* Pd₉PtAl₄ (No. 1), far pair: GGA-PBEsol density of electronic states g(E) within roughly 0.4 eV on either side of the Fermi level 0.377 states/eV per atom
* Fe₁₃Ga₃ (No. 38), germanium substitutional on gallium (next to 12 Fe and 2 Ga), 1 in 6: GGA-PBEsol density of electronic states g(E) within roughly 0.4 eV on either side of the Fermi level 0.910 states/eV per atom, DOS spin polarization near EF -15.66 %, net spin magnetic moment per cell 54.89 μB, max. atomic spin moment ms 2.405 μB
* Ti₂Ru₂NiAl (No. 156), neutral aluminum vacancy, 36-atom cell: r2SCAN+rVV10 density of electronic states g(E) within roughly 0.4 eV on either side of the Fermi level 0.615 states/eV per atom
* TaMo₂N₃ (No. 162): TM density of electronic states g(E) within roughly 0.4 eV on either side of the Fermi level 0.421 states/eV per atom
* Mg₂VO₄ (No. 227), iridium substitutional on magnesium, 1 in 8: HSE06 density of electronic states g(E) within roughly 0.4 eV on either side of the Fermi level 0.066 states/eV per atom, DOS spin polarization near EF 100 %, net spin magnetic moment per cell 5 μB, max. atomic spin moment ms 1.267 μB
* MoWCo₃Pt₄ (No. 8): LDA density of electronic states g(E) within roughly 0.4 eV on either side of the Fermi level 0.986 states/eV per atom, DOS spin polarization near EF -29.92 %, max. atomic spin moment ms 0.957 μB
* TaNb₂Mo₂Si₁₀ (No. 69): vdW-DF3-opt1 density of electronic states g(E) within roughly 0.4 eV on either side of the Fermi level 0.287 states/eV per atom
* BaPt₄Al₆ (No. 187), neutral aluminum vacancy (11-fold site), 33-atom cell: HSE06 density of electronic states g(E) within roughly 0.4 eV on either side of the Fermi level 0.319 states/eV per atom
* Sc₃ZrO (No. 221): HSE06 density of electronic states g(E) within roughly 0.4 eV on either side of the Fermi level 1.077 states/eV per atom
* Mg₃HfPd₄ (No. 123), neutral hafnium vacancy, 32-atom cell: r2SCAN+rVV10 density of electronic states g(E) within roughly 0.4 eV on either side of the Fermi level 0.426 states/eV per atom
* Sc₂Mn₃Zn₂Cd₂ (No. 42): AM05 density of electronic states g(E) within roughly 0.4 eV on either side of the Fermi level 0.837 states/eV per atom
* Cu₂InBi₂Se₂O₄ (No. 139), germanium substitutional on indium, 1 in 4: HSE06 density of electronic states g(E) within roughly 0.4 eV on either side of the Fermi level 0.174 states/eV per atom
* BaRuRhP₂ (No. 119), neutral boron interstitial defect, 25-atom cell: GGA-PBEsol density of electronic states g(E) within roughly 0.4 eV on either side of the Fermi level 0.335 states/eV per atom
* V5S4 (I4/m), C substituting for S, 1 in 12: HSE06 density of electronic states g(E) within roughly 0.4 eV on either side of the Fermi level 0.383 states/eV per atom
* Ca₂CoPtN (No. 123): HSE06 (remark: doubtful: a missing or small moment may come from starting with too little spin, or none) density of electronic states g(E) within roughly 0.4 eV on either side of the Fermi level 0.255 states/eV per atom
* IrCu₂Al₃ (No. 123): HSEsol density of electronic states g(E) within roughly 0.4 eV on either side of the Fermi level 0.259 states/eV per atom
* Au₃Cu₂ (No. 166), platinum substitutional on gold (next to 9 Au and 3 Cu), 1 in 21: r2SCAN+SOC density of electronic states g(E) within roughly 0.4 eV on either side of the Fermi level 0.305 states/eV per atom
* TiNi₂Pd (No. 123): MS0 (remark: doubtful: the average over energy may be far from the value at the Fermi level itself, and can even change the other way) density of electronic states g(E) within roughly 0.4 eV on either side of the Fermi level 0.607 states/eV per atom
* AlInGaTe₃ (No. 12): GGA-PBEsol density of electronic states g(E) within roughly 0.4 eV on either side of the Fermi level 0.396 states/eV per atom
* Mg₃Pt₁₂Au (No. 123), zinc substitutional on magnesium (site 1 of 2), 1 in 6: GGA-PBEsol density of electronic states g(E) within roughly 0.4 eV on either side of the Fermi level 0.796 states/eV per atom
* La₂IrRh₃Ga₄ (No. 21), yttrium substitutional on lanthanum, 1 in 6: GGA-PBEsol density of electronic states g(E) within roughly 0.4 eV on either side of the Fermi level 0.499 states/eV per atom
* CuIn5 (I4/mcm), Fe substituting for Cu, 1 in 4: HSE06 (remark: doubtful) density of electronic states g(E) within roughly 0.4 eV on either side of the Fermi level 0.286 states/eV per atom
* SrMg4In8 (C2/m): HSE06 density of electronic states g(E) within roughly 0.4 eV on either side of the Fermi level 0.371 states/eV per atom
* Mg2In5Bi (Pbam), neutral In vacancy (site 1 of 3), 32-atom cell: GGA-PBEsol density of electronic states g(E) within roughly 0.4 eV on either side of the Fermi level 0.453 states/eV per atom